Simulation summary

Formula	Case	Theory	Remark	Stacking fault energy [mJ/m²]
(111) ISF in zb-In0.5Ga0.5P (random alloy)	no solute redistribution	HSE06 on r²SCAN geometries	the same calculation in r2SCAN missed its lab check	22.9